Simulation summary

r2SCAN+D3(BJ) gives SnGaAg2Sr [Imm2, no. 44] a density of electronic states g(E) within roughly 0.2 eV on either side of the Fermi level of 0.446 states/eV per atom. DFT (r2SCAN) predicts that ZnSbAs2 [Cm, no. 8] has a density of electronic states g(E) within roughly 0.2 eV on either side of the Fermi level of 0.337 states/eV per atom. DFT (PBEsol) predicts that CuAl2-type NiTa2 ((100) plane strained biaxially by +2%) has a density of electronic states g(E) within roughly 0.2 eV on either side of the Fermi level of 0.973 states/eV per atom, an energy relative to the unstrained structure of 12.34 meV atom⁻¹ and a mean in-plane stress (negative in compression) of 6.397 GPa. DFT (r2SCAN) predicts that titanium digermanide [I4/mmm, no. 139] (lattice fixed to that of WGe2) has a density of electronic states g(E) within roughly 0.2 eV on either side of the Fermi level of 0.801 states/eV per atom and a ⟨v_F⟩ of 4.748 10⁵ m/s. r2SCAN+rVV10 predicts that TiMo5 [Cmmm] (on the lattice of VMo5) has a density of electronic states g(E) within roughly 0.2 eV on either side of the Fermi level of 0.430 states/eV per atom. BLYP predicts that PdMgSrGe2 [I-4m2, no. 119] has a density of electronic states g(E) within roughly 0.2 eV on either side of the Fermi level of 0.377 states/eV per atom. WC gives SnZrHf [I4mm, no. 107] (lattice fixed to that of HfNbSn) a density of electronic states g(E) within roughly 0.2 eV on either side of the Fermi level of 0.651 states/eV per atom and a ⟨v_F⟩ of 3.008 10⁵ m/s. rev-vdW-DF2 predicts that Zr2YN3 [I4/mmm, no. 139] has a density of electronic states g(E) within roughly 0.2 eV on either side of the Fermi level of 0.272 states/eV per atom. WC predicts that MgCdSe2 [P4/mmm] has a density of electronic states g(E) within roughly 0.2 eV on either side of the Fermi level of 0.161 states/eV per atom and a ⟨v_F⟩ of 3.153 10⁵ m/s. DFT (PBEsol) predicts that MgIr3 [Imm2] (at 12 GPa) has a density of electronic states g(E) within roughly 0.2 eV on either side of the Fermi level of 0.435 states/eV per atom and a ⟨v_F⟩ of 5.857 10⁵ m/s. r2SCAN+rVV10 gives GaMn [Cmcm, no. 63] (applied [100]–[010] shear of +2.4%) a density of electronic states g(E) within roughly 0.2 eV on either side of the Fermi level of 0.534 states/eV per atom, a ⟨v_F⟩ of 5.181 10⁵ m/s, a spin polarization near E_F of -46.12 %, a largest local magnetic moment (spin contribution) of 3.513 Bohr magnetons, an energy relative to the unstrained structure of 0.956 meV atom⁻¹ and a stress in shear of 0.873 GPa. hybrid DFT (HSE06) predicts that Ru2HfSb [P4/mmm, no. 123] has a density of electronic states g(E) within roughly 0.2 eV on either side of the Fermi level of 0.256 states/eV per atom and a ⟨v_F⟩ of 5.710 10⁵ m/s. DFT (r2SCAN) predicts that CdSc2Ag [P4/mmm] has a density of electronic states g(E) within roughly 0.2 eV on either side of the Fermi level of 0.763 states/eV per atom and a ⟨v_F⟩ of 3.552 10⁵ m/s. DFT (r2SCAN) predicts that PtNiRh4La2B2 [I4/mmm, no. 139] has a density of electronic states g(E) within roughly 0.2 eV on either side of the Fermi level of 0.135 states/eV per atom. hybrid DFT (HSE06) predicts that CaInGe [P3m1] has a density of electronic states g(E) within roughly 0.2 eV on either side of the Fermi level of 0.316 states/eV per atom and a ⟨v_F⟩ of 7.105 10⁵ m/s. BEEF-vdW gives Pb3Si2C3 [Fmm2, no. 42] a density of electronic states g(E) within roughly 0.2 eV on either side of the Fermi level of 0.592 states/eV per atom. rSCAN gives SrZrPd2 [P4/mmm] (-0.5% biaxial strain in the (001) plane) a density of electronic states g(E) within roughly 0.2 eV on either side of the Fermi level of 0.623 states/eV per atom and a ⟨v_F⟩ of 4.271 10⁵ m/s. DFT (r2SCAN) predicts that TaVRu2 [P4/mmm] has a density of electronic states g(E) within roughly 0.2 eV on either side of the Fermi level of 1.455 states/eV per atom and a ⟨v_F⟩ of 3.300 10⁵ m/s. HSE12 gives Mo2CGe [R3m, no. 160] (lattice fixed to that of V2CGe) a density of electronic states g(E) within roughly 0.2 eV on either side of the Fermi level of 0.392 states/eV per atom and a ⟨v_F⟩ of 6.549 10⁵ m/s. hybrid DFT (HSE06) gives AgPt7 [Fm-3m, no. 225] (lattice fixed to that of Pt7Ni) (remark: doubtful) a density of electronic states g(E) within roughly 0.2 eV on either side of the Fermi level of 0.795 states/eV per atom. hybrid DFT (HSE06) predicts that ZrPt2Ag [P4/mmm] has a density of electronic states g(E) within roughly 0.2 eV on either side of the Fermi level of 0.221 states/eV per atom and a ⟨v_F⟩ of 8.323 10⁵ m/s. hybrid DFT (HSE06) predicts that LaBaTe2 [R-3m, no. 166] has a density of electronic states g(E) within roughly 0.2 eV on either side of the Fermi level of 0.429 states/eV per atom and a ⟨v_F⟩ of 6.005 10⁵ m/s. hybrid DFT (HSE06) gives ZnIr2Ba2 [Immm, no. 71] a density of electronic states g(E) within roughly 0.2 eV on either side of the Fermi level of 0.553 states/eV per atom. r2SCAN+rVV10 gives PtCoHf2Ge2 [P3m1, no. 156] a density of electronic states g(E) within roughly 0.2 eV on either side of the Fermi level of 0.437 states/eV per atom.